- orthorhombic NiTaMo4 (Cmmm, orthorhombic): rMS-RPBEl calculated band gap 0.00 eV
- orthorhombic NbNiSi (Imma, orthorhombic): PBEsol+DMFT calculated band gap 0.00 eV
- ScCo2C (P6222), +2.4% uniaxial strain along [1-100]: r2SCAN calculated band gap 0.00 eV
- CaGa2SiO6 (Cc): HSE06 calculated band gap 5.25 eV
- rhombohedral NbCo (R-3m, rhombohedral): MS-PBEl calculated band gap 0.00 eV
- Zr2CoPtCu2Ga2 (P-4m2): PBEsol+SOC calculated band gap 0.00 eV
- orthorhombic BiNS2F6 (Cmmm, orthorhombic): HSE06+D3 calculated band gap 3.06 eV
- cubic CsKUBr6 (F-43m, cubic): HISS (remark: doubtful) calculated band gap 0.00 eV
- orthorhombic MnFeSn (Pnma, orthorhombic): HSE06 calculated band gap 0.00 eV
- rhombohedral CdAsP (R3m, rhombohedral): PBEsol calculated band gap 0.00 eV
- tetragonal Lu2ScInN (P4/mmm, tetragonal), in the Y2ScInN lattice: BEEF-vdW calculated band gap 0.00 eV
- triclinic C10H16O5 (P1, triclinic), P = 0.5 GPa: HSE06+D3(BJ) calculated band gap 7.16 eV
- tetragonal Mg3TiRh4 (P4/mmm, tetragonal): PBEsol calculated band gap 0.00 eV
- orthorhombic ordered Cu2CaSi0.5Ge0.5S4 (Amm2, orthorhombic): PBEsol calculated band gap 1.29 eV
- monoclinic Ag3Cd2AsO6 (C2/m, monoclinic): HSE12s calculated band gap 1.58 eV
- Co2WAl3 (P-4m2): PBEsol+DMFT calculated band gap 0.00 eV